Computed values

AlN, complex formed by a scandium substitutional on aluminum and a beryllium substitutional on aluminum (Sc_Al–Be_Al), charge 0, spin 1/2, about C1 symmetry, nucleus: N with 3 Al at 1.88 to 1.89 Å, with the most spin by r2SCAN on HSE06 geometries (remark: in a test radical the isotropic part was over 25% off the all-electron value) => isotropic hyperfine parameter A_iso of ¹⁴N 43.6 MHz, axial part b of the ¹⁴N hyperfine interaction (A∥ = a_iso + 2b) 34.5 MHz